First-principles data

At the r2SCAN+rVV10 level, Mo3Cr3Ge2 (R-3) ((2+2) SL) shows a cell volume per atom of 13.4 A^3/atom.
According to DFT-LDA, ZnCo2Mn2Hf (Imm2) ((1+1) SL) (remark: not the ground state) has an electronic density of states near the Fermi level (within about 0.4 eV) of 1.146 states/eV per atom, a DOS spin polarization near EF of 9.14 % and a max. atomic spin moment ms of 0.900 Bohr magnetons.